DFT results

According to rev-vdW-DF2//r2SCAN+rVV10, the reaction C2H6ClOSi* + H* → C2H7ClOSi at a full inhibitor layer of dichlorodimethylsilane (bound by SiMe2Cl2 + H* → SiC2H6Cl* + HCl; 2.8 per nm²) on amorphous SiO2 film surface with an areal OH density of 4.1/nm² (supercell area of 1.45 nm²) (remark: r2SCAN+rVV10 missed its lab check on layers' densities and losses; one patch of a glass that a learned potential made; the slab has a lower form) has a ΔE‡ of 1.75 eV, a ΔE_rxn (adsorbed products) of 1.70 eV, an overall reaction energy to the desorbed, non-interacting products of 2.23 eV and a desorption energy of the gaseous by-product of 0.53 eV.